{"compound": "gaseous Se(SiH3)Cl", "system": "name: chloro(silyl)selenium", "method": "ωB97M-V//ωB97X-D3(BJ)", "remark": "not checked against measurements", "IP_vert [eV]": 9.19, "adiabatic ionization potential [eV]": 8.92, "EA_vert [eV]": 0.48, "AEA [eV]": 1.95, "first VDE of the corresponding monoanion [eV]": 3.49}
{"compound": "amorphous In-Ga-Zn oxide (In:Ga:Zn = 4:1:1)", "system": "O atom (bonded to 3 In; 3.54 Å from the defect) at an O vacancy (charge +2; the missing O was bonded to 2 In and 1 Ga; nearest metals In at 2.1 Å, In at 2.2 Å, Ga at 2.2 Å, In at 3.2 Å and In at 3.9 Å)", "method": "DFT-r2SCAN", "remark": "not checked against measurements; a learned potential made the glass; without the cell's charged background, about 0.2 eV higher per unit of positive charge; with the core hole its sign may differ", "O 1s binding energy shift in the initial-state approximation, relative to the O mean in the pristine film [eV]": 0.05, "O 1s binding energy shift in the initial-state approximation, relative to the same atom without the defect [eV]": 0.53}
{"compound": "the gas-phase reaction SnH3(OH) → SnH3 + OH", "method": "PBE0-D3(BJ)", "remark": "not checked against measurements", "bond dissociation enthalpy, ΔH_298 [kJ/mol]": 364.7, "ΔS(298 K, 1 bar) for the reaction [J/(mol K)]": 136}
{"compound": "(La, Al) co-substituted perovskite CaTiO3 (3 La on Ca sites and 3 Al on Ti sites per 8 formula units)", "system": "single-domain crystal at 0 K modeled by one zero-stress SQS, strain held fixed, space group P1, pseudocubic lattice constants a ≤ b ≤ c", "method": "DFT-PBEsol", "remark": "the same calculation in r2SCAN+rVV10 missed its lab check; the perovskite cell's tilts and polarity may come from its cation order; the cell is polar, so this may be a frozen ferroelectric's response; r2SCAN+rVV10 overestimates undoped CaTiO3's permittivity", "mean static relative permittivity": 67.1, "static k-value in the a direction": 80.6, "b-axis static dielectric constant": 74.9, "static dielectric constant along c": 45.9}
{"compound": "cuprite (Cu2O)", "system": "V_Cu–V_Cu pair, most stable geometry for each charge state", "method": "DD-r2SCAN", "remark": "the supercell may bias an open shell's anisotropy; not checked against measurements", "lowest principal value of the force dipole tensor at defect charge q = 0 (positive when it dilates the crystal) [eV]": -15.4, "intermediate eigenvalue of the elastic dipole tensor in charge state 0 (positive for lattice expansion) [eV]": -13.7, "largest principal value of the elastic dipole tensor in charge state 0 (positive for lattice expansion) [eV]": -13.6}
{"compound": "gaseous Ti(OH)(OMe)3", "method": "PBE0-D3(BJ)", "dipole moment [D]": 2.09, "HOMO level [eV]": -7.87, "calculated frontier orbital energy gap [eV]": 7.12, "zero-point energy (ZPE) [kJ/mol]": 361.2, "molar entropy under standard conditions of pressure, 298 K [J/(mol K)]": 497, "wavenumber of the strongest IR-active mode in the harmonic approximation [1/cm]": 1192}
{"compound": "gas-phase dissociation cod⁺ → C8H11⁺ (SMILES [CH]1/C=C\\CC/C=C\\C1) + H", "system": "parent molecule: 1,5-cyclooctadiene", "method": "ωB97M-V//ωB97X-D3(BJ)", "remark": "not checked against measurements", "dissociation energy at 0 K [eV]": 1.82}
{"compound": "zinc-blende AlAs", "system": "Ca_Al", "method": "r2SCAN with HSE06 band edges", "remark": "this method missed its lab check", "q_max (stable charge states) [e]": 1, "q_min (lowest stable charge state) [e]": -1}
{"compound": "InGaZnO4", "space_group": "P2/m", "system": "V_O–V_Ga pair, ordered cations, at the O site with nearest neighbours 2 Ga + 2 Zn (d_avg = 1.99 Å), spin moment 1 μB in the 0 charge state and 0 μB in the -1 charge state", "method": "HISS + one-dimensional multiphonon theory with HSE06 coupling", "remark": "from an extrapolated curve; near or past the s-wave limit, so it only shows fast capture; depends on where the coupling is taken; such values missed their lab check badly, and real capture can be far faster", "direct NMP hole capture cross section, 300 K, charge state -1 [cm²]": 4e-14}
{"compound": "SiC", "space_group": "P6_3mc", "system": "S substituting for C at the (0001) single Shockley-type stacking fault, (3,1) in Zhdanov notation,, 4H, Zhdanov symbol read toward the Si-face, q = 0, referenced to its hexagonal site in bulk", "method": "PBEsol on rescaled r2SCAN geometries (VASP)", "remark": "not checked against measurements; a lower structure may be missing", "E_seg (cubic stacking, 0.9 Å from the fault midplane toward the cation face) [eV]": -0.367, "site energy at 1.6 Å from the fault center toward the anion face (cubic stacking) [eV]": -0.533}
{"compound": "Ru_Hf in free-standing monolayer 1T-HfS2", "method": "DFT-HSE06", "remark": "such sites, shapes and spins missed their lab check", "M_tot (spin only, q = 0) [Bohr magnetons]": 2, "shortest Ru–S bond length, charge state 0 [angstrom]": 2.40, "Bader charge of the Ru atom in charge state 0 [e]": 1.02, "M_tot (spin only, q = -1) [Bohr magnetons]": 1, "shortest Ru–S bond length, charge state -1 [angstrom]": 2.47, "Bader charge of the Ru atom in charge state -1 [e]": 0.84}
{"compound": "amorphous In-Ga-Zn oxide (In:Ga:Zn = 1:1:4)", "system": "O atom (neighbours Ga at 1.80 Å (which has 4 O), Zn at 1.88 Å (4 O), Zn at 1.96 Å (4 O); 2.3 Å from the defect) at interstitial H (charge 0; as H on metal; nearest metals Zn at 1.8 Å, Zn at 2.1 Å, Ga at 2.4 Å, Zn at 2.4 Å and Zn at 2.9 Å)", "method": "LAK on r2SCAN geometries", "remark": "a learned potential made the glass; this form is never the stable one in HSE06", "isotropic component of the ¹⁷O hyperfine tensor [MHz]": -60.5, "oxygen-17 principal hyperfine parameter A of smallest magnitude [MHz]": -41.4, "principal value of A(¹⁷O) with the second-largest magnitude [MHz]": -42.0, "¹⁷O hyperfine tensor eigenvalue of greatest magnitude [MHz]": -98.1}
{"compound": "monoclinic ZrO2", "system": "H_i–F_i pair, charge +1, spin 1/2, about C1 symmetry, nucleus: Zr with 7 O at 2.06 to 2.27 Å, 3.06 Å from the atom with the most spin", "method": "r2SCAN on HSE06 geometries", "C_Q(⁹¹Zr) [MHz]": -23.4, "spin density integrated over the atom's Voronoi cell [electrons]": -0.006}
{"compound": "HfZrO4", "space_group": "P21", "system": "Zn on Hf's site, an ordered alloy", "method": "DFT-r2SCAN", "Bader charge on Zn for defect charge state q = 0 [e]": 1.40, "Bader charge on Zn for defect charge state q = -2 [e]": 1.40}
{"compound": "2H-MoS2", "space_group": "P63/mmc", "system": "C on Mo's site", "method": "DFT-HSE06", "zero-phonon line (ZPL) for electron capture at q = 0 [eV]": 0.98, "relaxation energy for electron capture in charge state 0 [eV]": 0.08, "⟨ħω⟩ (e⁻ capture, initial q = 0) [meV]": 32, "lower bound on the Huang–Rhys factor S for electron capture in charge state 0": 2.6, "classical barrier height E_b for radiationless electron capture at defect charge 0 [eV]": 2.42, "luminescence peak if a centre of charge 0 captures an electron radiatively [eV]": 0.89}
{"compound": "monoclinic (P21/c) ZrO2 with Sn on 3.12% of the cation sites", "system": "stress-free, one quasi-random Zr31SnO64 cell", "method": "DFT (LDA)", "remark": "not checked against measurements", "direction-averaged optical permittivity": 5.29}
{"compound": "gas-phase reaction Mn(EtCp)2 + NH3 → Mn(EtCp)(NH2) + EtCpH", "method": "PBE0-D3(BJ)", "remark": "not checked against measurements; the functionals disagree widely; a ground state's spin is unsure; the products need a change of spin; the barrier from the reactants' complex may be much higher", "one-step activation enthalpy at 298 K relative to the separated reactants [kJ/mol]": 176.1, "activation entropy ΔS‡ at 298 K and 1 bar, elementary step, referenced to the isolated reactants [J/(mol K)]": -143}
{"compound": "zinc-blende GaP", "space_group": "F-43m", "system": "H_P, neutral, off-site H, vacancy–interstitial-like, defect concentration 1×10²⁰ cm⁻³", "method": "r2SCAN + T-matrix and Boltzmann transport", "remark": "this method missed its lab check", "lattice thermal conductivity suppression (1 − κ_L/κ_L,0) at 300 K [%]": 69, "Δ(1/κ) at 300 K [m K/kW]": 21}
{"compound": "wurtzite GaN with Si on 12.5% of the cation sites and compensating vacancies on 4.17% of the cation sites", "system": "stress-free, one quasi-random Ga40Si6N48 cell, lowest unconstrained path found for polarization reversal in 48 formula units", "method": "HSE06 on r2SCAN+rVV10 geometries", "calculated energy gap (at the transition state) [eV]": 2.57}
{"compound": "one Mo atom on free-standing monolayer 1H-WS2 with one W vacancy", "method": "r2SCAN+rVV10", "remark": "not checked against measurements; the atom falls into the opening, which then holds it; leaving the opening costs more", "penetration barrier through the sheet from the landing site [eV]": 0.00}
{"compound": "CaCu2Ge2", "space_group": "I4/mmm", "system": "single-crystalline, (100) top surface, in-plane current with I ⟂ [010], specularity parameter p = 0 at all surfaces", "method": "r2SCAN + a Boltzmann size-effect model", "remark": "not checked against measurements; its bulk resistivity comes from a calculation that missed its lab check", "295 K resistivity of a 5 nm-thick film [micro-ohm cm]": 14.0, "295 K resistivity of a 10 nm-thick film [micro-ohm cm]": 10.8, "295 K resistivity of a 20 nm-thick film [micro-ohm cm]": 9.06}
{"compound": "*Ru(PF3)3 → *Ru(PF3)2 + *PF3 on the Al-terminated (100) facet of RuAl", "method": "harmonic transition-state theory on r2SCAN+rVV10//rev-vdW-DF2", "remark": "the same calculation in rev-vdW-DF2 missed its lab check on barriers; an adsorbate has partly split; the barrier may be too low, as DFT didn't follow the whole path", "log10 of the site-normalized backward rate constant in s⁻¹ at unit coverages, 300 °C": 2.5}
{"compound": "the reaction Co(CO)(NO)* → Co(NO)* + CO* on Co/Si-terminated CoSi2(110)", "method": "r2SCAN+rVV10//rev-vdW-DF2", "remark": "the same calculation in rev-vdW-DF2 missed its lab check; the surface itself rearranges; the saddle is mainly another motion than the bond's breaking", "E_TS − E_IS, with the adsorbed reactant as initial state [eV]": 0.12}
{"compound": "amorphous SiO2 with 4.1×10¹⁴ OH/cm²", "system": "reaction O-H* + Ru(EtCp)2 → O-Ru(EtCp)* + EtCpH (Ru(EtCp)2 = bis(ethylcyclopentadienyl)ruthenium) at a full inhibitor layer of trimethoxy(propyl)silane (bound by Si(nPr)(OMe)3 + H* → SiC5H13O2* + CH4O; 2.8 per nm²), cell footprint 1.45 nm², gas pressure set to 10 Pa", "method": "transition-state theory on HSE06-D3(BJ)//r2SCAN+rVV10", "remark": "not checked against measurements; from a constrained structure, not a true saddle; one patch of a glass that a learned potential made; the slab has a lower form; with estimated vibrations", "decadic logarithm of the rate coefficient in s⁻¹ for reaction out of the adsorbed state at 250 °C": -57.1}